| compound | symmetry | system | functional | remark | result |
|---|---|---|---|---|---|
| Li₂AgIn | F4̄3m | - | DFT (PBEsol) | - | near-Fermi-level density of states (DOS, window half-width ≈ 0.2 eV) 0.319 states/eV per atom; ⟨v_F⟩ 10.38 10⁵ m/s; G_H 21.44 GPa; Hill Young's modulus E_H 56.46 GPa; C11 61.55 GPa; C12 46.14 GPa |
| W3Mo3B2P2 | Amm2 | -2% biaxial strain in the (001) plane | PET-MAD-S 1.6 (machine-learned potential) | - | strain energy 11.66 meV atom⁻¹; ⟨σ_∥⟩ (tension positive) -6.980 GPa |
| HfSi₃O₈ | Immm | - | DFT-LDA | doubtful: it includes the strain energy of another functional's geometry | E_form -3.18 eV per atom |
| CsLiO | P6₃/mmc | - | DFT-LDA | - | cell volume per atom 16.1 A^3/atom |
| β-YPS | C2/m | shear strain of +3.38% between the [010] and [100] directions | SevenNet-l3i5 (machine-learned potential) | - | strain energy 2.343 meV atom⁻¹; σ_shear 1.654 GPa |
| GeZrO4 | P-4m2 | at 4 GPa | DFT (PBEsol) | - | calculated minimum direct band gap 1.167 eV |
| Au₃Sn | Fm3̄m | - | WC | doubtful | ⟨v_F⟩ 11.55 10⁵ m/s |
| BaSrZr₂O₆ | Imm2 | (010) in-plane biaxial strain of -2% | revPBE | doubtful: it includes the strain energy of another functional's geometry | strain energy 35.39 meV atom⁻¹ |
| YB6 | Pm-3m | - | revTPSS | - | calculated band gap 0.00 eV |
| TaGe | F4̄3m | - | RPBE | - | cell volume per atom 25.7 A^3/atom |
| Lu₂ZnS₄ | Fd3̄m | - | DFT (PBEsol) | - | conduction-band effective mass 0.21 m0 |
| wurtzite aluminium arsenide | - | (0001) in-plane biaxial strain of +1.5% | DFT-LDA | - | strain energy 5.003 meV atom⁻¹; ⟨σ_∥⟩ (tension positive) 2.397 GPa |